* single Hf atom on freestanding pristine monolayer 1H-MoSe2: RPBE on r²SCAN+rVV10 geometries (remark: the same calculation in r2SCAN+rVV10 missed its lab check; a lower state that displaces an atom of the sheet isn't counted) E_sheet + E_free atom − E_sheet+atom at the most stable site 2.32 eV
* the aqueous reaction H3PO4 + Sn(OH)3(OGa(OH)2(H2O)) → P(O)(OH)2(OGa(OH)2(H2O)) + Sn(OH)4, undissociated molecules at 1 mol/L in pure water, no explicit solvent: PBE0-D3(BJ)/SMD//B3LYP-D4 (remark: checked against only a few measurements) free energy of reaction ΔG_r (T = 25 °C) -38.3 kJ/mol